First-principles data

DFT-r2SCAN gives Sr2Mn2O4Se [Pnma] (at 300 K) a lattice thermal conductivity (a) of 3.9 W/(m K), a lattice thermal conductivity (b) of 3.2 W/(m K) and a lattice thermal conductivity (c) of 2.4 W/(m K).